DFT results

compound & space group & system & method & remark & result \\
\hline
ZrHfSi & P4/nmm & - & HISS & - & calculated band gap 0.0 eV \\
CsPd2H & Fd-3m & - & mBEEF & - & effective mass of electrons 0.49 m0 \\
SnAlCuSe4 & I-4 & biaxially strained by -1% in the (001) plane & DFT (PBEsol) & - & strain energy Es 0.843 meV atom⁻¹; mean in-plane stress (negative in compression) -0.571 GPa \\
Hf2WAl3 & R-3m & +1.5% uniaxial strain along [0001] & AM05 & - & cell volume per atom 17 Å3/atom \\
InBa3O & Pm-3m & biaxially strained by +3% in the (001) plane & TM & - & calculated band gap 0.0 eV \\
CrSe2 & Pa-3 & - & DFT (r2SCAN) & - & cell volume per atom 19 Å3/atom \\
AgNa2Br3 & I4/mmm & - & DFT (r2SCAN) & - & a-axis length 4.158 Å; unit cell dimension c 17.66 Å; mass density 4.281 g/cm³; average nearest-neighbor distance 2.914 Å; mean separation ⟨d⟩ between bromine and its 6 closest neighbors 2.941 Å \\
CuAuSr2 & Amm2 & - & PET-MAD-S 1.6 (machine-learned potential) & - & cell volume per atom 29 Å3/atom \\
Ag2CsCl3 & Immm & - & WC & - & frequency of the lowest Γ-point optical mode (negative values denote imaginary frequencies) 29.38 cm⁻¹ \\
PdFe4Hf & F-43m & shear strain of +2.25% between the [110] and [001] directions & hybrid DFT (HSE06) & - & total magnetic moment per atom 1.7 μB/atom \\
TeAsCl & P6_3mc & - & GAM & doubtful: it includes the strain energy of another functional's geometry & ΔEf -0.3 eV/atom \\
YLiS2 & P-3m1 & - & sX-LDA & - & effective mass of electrons 0.56 m0 \\
ZrTaSi2 & Pmc21 & - & TM & - & DOS within ~0.4 eV of EF 0.440 states/eV per atom \\
Ga4La & I4/mmm & - & MACE-MPA-0 (machine-learned potential) & - & frequency of the lowest Γ-point optical mode (negative values denote imaginary frequencies) 26.89 cm⁻¹ \\
Nb5VIn2 & I4/mmm & - & hybrid DFT (HSE06) & - & DOS within ~0.4 eV of EF 0.445 states/eV per atom; G_VRH 55.40 GPa; VRH-averaged elastic modulus E 148.3 GPa; maximum zone-centre vibrational frequency of the computational cell 255.4 cm⁻¹; mixing energy relative to Nb3In and V3In in the P4/mmm structure 17.99 meV atom⁻¹; VRH Poisson's ratio 0.339 \\
Al2In3As3Sb2 & R3m & biaxially strained by -1.5% in the (10-10) plane & r2SCAN-L & - & calculated band gap 0.0 eV \\
MgAl2O4 spinel & Fd-3m & -4.5% uniaxial strain along [111], other dimensions held & hybrid DFT (HSE06) & - & calculated smallest valence-to-conduction band gap at the same k-point 7.404 eV \\
ZnCu2Hf & P4/mmm & same cell size and shape as HfIr2Zn & DFT (LDA) & - & DOS within ~0.2 eV of EF 0.886 states/eV per atom \\
MgLi2SnTe4 & I-4 & at 3 GPa & hybrid DFT (HSE06) & - & calculated smallest valence-to-conduction band gap at the same k-point 2.273 eV \\
Cd5STeSe3 & P1 & - & BEEF-vdW & - & effective mass of electrons 0.06 m0 \\
BiYK2S4 & P2/m & under uniaxial strain of +2.25% in the [100] direction & PET-OMAD-S (machine-learned potential) & - & cell volume per atom 26 Å3/atom \\
Ge5Si3 & P-4m2 & - & HISS & - & calculated smallest valence-to-conduction band gap at the same k-point 1.316 eV \\
Au2MgCa & P4/mmm & shear strain of +2.4% between the [100] and [001] directions & hybrid DFT (HSE06) & - & frequency of the lowest Γ-point optical mode (negative values denote imaginary frequencies) 58.10 cm⁻¹ \\
Au3CuF8 & C2/m & - & r2SCAN+rVV10 & - & largest atomic spin magnetic moment 0.687 μ_B; mixing energy relative to AuF2 and CuF2 in the Cmce structure -10.92 meV atom⁻¹ \\